First-principles data

Compound & Symmetry & System & Functional & Remark & Energy of substitution [eV] \\
\hline
tetragonal PtPd2Ni9 & P4/mmm & zinc-on-platinum substitution (Zn_Pt), 1/4 substitution & r2SCAN & - & -0.10 \\
NbSe2 & P63/mmc & Y substituting for Nb (site 2 of 2), 1 in 12 & vdW-DF-cx & doubtful: it includes the strain energy of another functional's geometry & -0.66 \\
monoclinic MgAl6HfN8 & C2/m & indium-on-aluminum substitution (In_Al) (site 1 of 3), 1/12 substitution & WC & doubtful: it includes the strain energy of another functional's geometry & 4.33 \\
monoclinic ordered In0.375Ga0.25Al0.375As & Cm & germanium-on-aluminum substitution (Ge_Al) (site 1 of 3), 1/9 substitution & r2SCAN & doubtful & 1.91 \\
La2Ni4GeP3 & P-4m2 & Sb substituting for Ge, 1 in 4 & LDA & doubtful: it includes the strain energy of another functional's geometry & 0.95 \\
tetragonal PbSe2 & I4/mcm & chlorine-on-selenium substitution (Cl_Se), 1/16 substitution & optB88-vdW & doubtful: it includes the strain energy of another functional's geometry & -0.61 \\
CsCl-type TiCo & - & antimony-on-titanium substitution (Sb_Ti), 1/16 substitution & r2SCAN & - & 0.37 \\
orthorhombic MgScAu2Si2 & Amm2 & tin-on-silicon substitution (Sn_Si), 1/8 substitution & r2SCAN+SOC & doubtful: it includes the strain energy of another functional's geometry & 0.63 \\
orthorhombic InGaNAs & Pmc2_1 & oxygen-on-nitrogen substitution (O_N), 1/8 substitution & r2SCAN+D4 & - & -2.00 \\
L10 NbIr & - & tin-on-iridium substitution (Sn_Ir), 1/16 substitution & PBEsol & doubtful & 0.53 \\
orthorhombic Zr4PtGa3 & Pmm2 & gold-on-platinum substitution (Au_Pt), 1/4 substitution & PBEsol & - & 1.02 \\
tetragonal Pt2Si & I4/mmm & antimony-on-platinum substitution (Sb_Pt), 1/16 substitution & PBEsol & - & 3.45 \\
tetragonal Pd2AuZn & P4/mmm & mercury-on-gold substitution (Hg_Au), 1/8 substitution & SG4 & - & -0.37 \\
tetragonal Ca2AgAl7 & P4mm & lithium-on-silver substitution (Li_Ag), 1/4 substitution & r2SCAN+SOC & - & 0.62 \\
Y3Al4Ge2 & P31m & Ga substituting for Ge, 1 in 6 & r2SCAN+SOC & doubtful: it includes the strain energy of another functional's geometry & 0.21 \\
tetragonal NbPd14Zn & P4/mmm & indium-on-palladium substitution (In_Pd) (site 1 of 5), 1/28 substitution & MACE-MPA-0 (machine-learned potential) & - & -1.95 \\
monoclinic ordered In0.8Al0.2P0.6As0.4 & Cm & selenium-on-arsenic substitution (Se_As), 1/6 substitution & rVV10 & doubtful: it includes the strain energy of another functional's geometry & 0.01 \\
rhombohedral ordered In0.625Al0.375As & R3m & silicon-on-arsenic substitution (Si_As) (site 3 of 8), 1/24 substitution & LDA & doubtful: it includes the strain energy of another functional's geometry & 1.74 \\
trigonal TaSn3S7Se & P3m1 & niobium-on-tantalum substitution (Nb_Ta), 1/4 substitution & PET-OMat-S (machine-learned potential) & doubtful: it includes the strain energy of another functional's geometry & 0.05 \\
triclinic ordered W0.5Mo4.5Ge2Si & P1 & aluminum-on-silicon substitution (Al_Si) (next to 10 Mo), 1/4 substitution & SevenNet-l3i5 (machine-learned potential) & - & 0.46 \\
monoclinic ordered Zr0.5Ti0.5Te2 & P2/m & lithium-on-titanium substitution (Li_Ti), 1/4 substitution & HSE06 & doubtful: it includes the strain energy of another functional's geometry & 2.15 \\
tetragonal NbIn & I4/mmm & lead-on-indium substitution (Pb_In), 1/12 substitution & MS0 & doubtful: it includes the strain energy of another functional's geometry & 0.34 \\
cubic Rh & Fm-3m & silicon substitutional (Si_Rh), 1/27 substitution & LDA & doubtful: it includes the strain energy of another functional's geometry & -1.47 \\
Mg2Au3Ag3 & Immm & Hg substituting for Au (14-fold site), 1 in 12 & r2SCAN & - & 0.56 \\